When Ga substituting for Ge in LaGe (Pnma) (6.25% Ga) is calculated with HSE, the DOS near EF (about ±0.4 eV) is 0.615 states/eV per atom. We ran vdW-DF-C09 on neutral Au_In in cubic Au3In4 (I-43d) (28-atom cell) (remark: doubtful) and found that its DOS near EF (about ±0.4 eV) is 0.295 states/eV per atom. When tetragonal BaBi2 (I4_1/amd) is calculated with HSE, the DOS near EF (about ±0.4 eV) is 0.455 states/eV per atom. We ran MS-PBEl on Al_Ge in hexagonal Ti3Ir2Ge3 (P-62m) (1 in 9) and found that its DOS near EF (about ±0.4 eV) is 0.588 states/eV per atom. When 1T-HfTe2 (P-3m1) is calculated with DFT-LDA, the DOS near EF (about ±0.4 eV) is 0.294 states/eV per atom. When tetragonal TiCoPdGa (I-4m2) is calculated with BEEF-vdW, the DOS near EF (about ±0.4 eV) is 0.643 states/eV per atom. When neutral V_Ta in trigonal NaBa3Ta2O9 (P-3m1) (45-atom cell) is calculated with optB86b-vdW, the DOS near EF (about ±0.4 eV) is 0.699 states/eV per atom. When Sc_Hf in cubic HfMoFe4 (F-43m) (1 in 4) is calculated with HSE, the DOS near EF (about ±0.4 eV) is 0.355 states/eV per atom, the spin polarization near EF is 53.95 % and the largest local magnetic moment (spin contribution) is 2.956 Bohr magnetons. When Sb_Ir in trigonal IrGe4 (P3_121) (1 in 6) is calculated with optB88-vdW, the DOS near EF (about ±0.4 eV) is 0.307 states/eV per atom. We ran r²SCAN on Ir substituting for Au in A15 Ta3Au (Pm-3n) (1 in 8) and found that its DOS near EF (about ±0.4 eV) is 1.001 states/eV per atom. When hexagonal Hf2V3Fe (P6_3/mmc) is calculated with BEEF-vdW, the DOS near EF (about ±0.4 eV) is 1.047 states/eV per atom. When hexagonal GdAgSi (P-62m) is calculated with GGA-PBEsol, the DOS near EF (about ±0.4 eV) is 0.306 states/eV per atom, the spin polarization near EF is -21.07 % and the largest local magnetic moment (spin contribution) is 6.995 Bohr magnetons. We ran r2SCAN+rVV10 on neutral V_Ta (next to 6 Se) in trigonal TaWSSe3 (P3m1) (36-atom cell) and found that its DOS near EF (about ±0.4 eV) is 0.305 states/eV per atom. We ran HSE on neutral V_Ti (site 4 of 4) in trigonal Ti2CuAl (P3m1) (32-atom cell) and found that its DOS near EF (about ±0.4 eV) is 0.546 states/eV per atom. We ran HSEsol on monoclinic TaNb11 (P2/m) and found that its DOS near EF (about ±0.4 eV) is 1.194 states/eV per atom. We ran GGA-PBEsol on Ta_Nb in beta-W-type Nb3In (1 in 24) and found that its DOS near EF (about ±0.4 eV) is 1.288 states/eV per atom. We ran GGA-PBEsol on Fe3Co2Si3 (Cmmm) and found that its DOS near EF (about ±0.4 eV) is 0.665 states/eV per atom, its spin polarization near EF is 4.93 %, its largest local magnetic moment (spin contribution) is 2.639 Bohr magnetons, its magnetocrystalline anisotropy K per atom (K > 0 for an easy axis) is 0.046 meV per atom, its MCA energy density (+ easy axis, − easy plane) is 0.701 MJ/m³ and its orbital moment m_orb of the most strongly magnetic element is 0.022 Bohr magnetons. We ran HSE on neutral N_i in rhombohedral Ce5Fe2B6 (R-3m) (52-atom cell) and found that its DOS near EF (about ±0.4 eV) is 0.500 states/eV per atom. When MgGa2Al2 (I4/mmm) is calculated with AM05 (remark: doubtful), the DOS near EF (about ±0.4 eV) is 0.293 states/eV per atom. We ran HSE on neutral Ti_Ag (4-fold site) in rhombohedral Ti3Ag3S8 (R-3m) (28-atom cell) and found that its DOS near EF (about ±0.4 eV) is 0.286 states/eV per atom. We ran SCAN on tetragonal Sc5SiSe4 (I4/m) and found that its DOS near EF (about ±0.4 eV) is 0.460 states/eV per atom. When Sb_Nb in cubic Laves phase NbCo2 (1 in 8) is calculated with AM05, the DOS near EF (about ±0.4 eV) is 1.496 states/eV per atom. When trigonal Ba3SrRu2O9 (P-3m1) is calculated with r²SCAN (remark: doubtful: the run may have ended in a false, metastable or unconverged electronic or spin state), the DOS near EF (about ±0.4 eV) is 0.594 states/eV per atom and the largest local magnetic moment (spin contribution) is 0.000 Bohr magnetons. We ran r2SCAN+rVV10 on In_Ti in orthorhombic TiSnS2Se2 (Imm2) (1 in 6) and found that its DOS near EF (about ±0.4 eV) is 0.283 states/eV per atom.